Crystal; Symmetry; Case; Theory; Remark; Result
Sr4Bi6O13; Amm2; -; HSE; -; magnetization M 0.00 Bohr magnetons per atom
Mg3Be4Te7; P2_1; -; HSE; -; theoretical band gap Eg 3.19 eV
Sm3SbO7; Cmcm; -; r²SCAN; -; bulk modulus B 165 GPa
Y3Be2B4; P-3m1; -; r2SCAN+rVV10; -; average volume per atom 13.4 Å³/atom
Mg2Ir2Ga; I4/mmm; -; r²SCAN; -; magnetization M 0.00 Bohr magnetons per atom
MgNbIrZn; F-43m; (111) slab; r²SCAN; may be polar; surface energy per unit area 2.00 J/m2
CsAgUTeS2; Cmcm; -; r2SCAN+rVV10; the magnetic order is undecided; magnetization M 0.33 Bohr magnetons per atom
Ir6BeGa4Al; P4mm; (112) surface; r²SCAN; -; surface energy per unit area 1.82 J/m2